AlSb, point defect Ta(Al), neutral, 2 unpaired electrons; r2SCAN; shortest Ta–Sb distance around Ta (×4): 2.74 Å; Ta–Sb stretching force constant for the 4 nearest Sb neighbors: 7.4 eV/Å²
a shorted capacitor of polar (Pca21) ZrO2 (111) between Ru(0001) electrodes, 6 cation planes thick, hcp Ru strained to fit the film, abrupt single-domain model, polarization counted from cubic fluorite, with 1/2 O removed and 1/2 N added for each outermost cation at its top interface; RPBE on r²SCAN+rVV10 geometries (remark: not checked against measurements); difference in average electron barrier height of the two interfaces (polarization up minus down): -0.16 eV; [E(P↑) − E(P↓)]/A: -0.21 J/m^2
B atom occupying an Cu site in amorphous Cu50Ta50, mean over sites; r2SCAN (remark: not checked against measurements; a learned potential made the glass; only 2 sites gave a value); substitutional energy with respect to bulk boron and bulk copper: 0.04 eV
amorphous multicomponent oxide with In, Ga and Zn cations in a mole ratio of 2:3:1, In atom (bonded to 5 O and 1 H; to 7 O without the defect; 1.92 Å from the defect) at an O vacancy holding one H (charge +1; as H on metal; the missing O was bonded to 2 In and 2 Ga; nearest metals In at 2.1 Å, Ga at 2.2 Å, Ga at 2.4 Å, In at 2.5 Å and Zn at 2.9 Å); LAK on r²SCAN geometries (remark: such values missed their lab check, which had only other elements; a learned potential made the glass); C_Q(¹¹⁵In): -146 MHz
a shorted capacitor of polar (Pca21) Hf0.5Zr0.5O2 (001) between Ti-ended TiN(111) electrodes, 8 cation planes thick, ordered alloy, rock-salt TiN strained to fit the film, single domain, polarization counted from cubic fluorite, with Ge in place of all the outermost cations at its top interface, polarized away from the top interface, planes counted from the interface that the polarization points away from; r²SCAN+rVV10 (remark: not checked against measurements; an interface reacted; the film became distorted at an interface); mean QTAIM charge of the cations in cation plane 7: 2.55 e; mean QTAIM charge of the cations in cation plane 8: 2.02 e
IM2 in H2O-driven scission of the Si–O bond of the SiO2 model cluster SiF3–OSiH3 in water, no further explicit waters, etchant at 1 mol/L, associative path; at this point: adduct; ωB97M-V/SMD//B3LYP-D4; Wiberg bond index (WBI) for the Si-O bond to the departing group: 0.34; charge of the central Si in Knizia's intrinsic atomic orbital scheme: 2.06 e; charge of the departing O atom in the intrinsic atomic orbital basis: -0.81 e
SiH2I2(ads) → SiH2I(ads) + I(ads) on MoSi2(112) (tetragonal, Si termination, Cl precoverage 8.1 nm⁻²), 1.24 nm² cell; optB88-vdW//rev-vdW-DF2 (remark: not checked against measurements; the surface itself rearranges; the layer rearranges into a higher form than its reference, and a lower one may exist; the layer rearranges into a lower form than its reference; the layer has a lower arrangement that the search missed; may include a further rebuilding of the surface); reaction energy with each species adsorbed separately: 1.25 eV
amorphous multicomponent oxide with In, Ga and Zn cations in a mole ratio of 4:1:1, O atom (neighbours Zn at 2.03 Å (which has 5 O), In at 2.05 Å (4 O), In at 2.11 Å (4 O); 2.75 Å from the defect) at an O vacancy holding two H (charge 0; as two H on metals; the missing O was bonded to 4 In; nearest metals In at 2.1 Å, In at 2.2 Å, In at 2.3 Å, In at 2.4 Å and Ga at 3.2 Å); r²SCAN ΔSCF (remark: not checked against measurements; a learned potential made the glass); O 1s XPS binding energy shift vs. the mean over O atoms in the defect-free film: -0.08 eV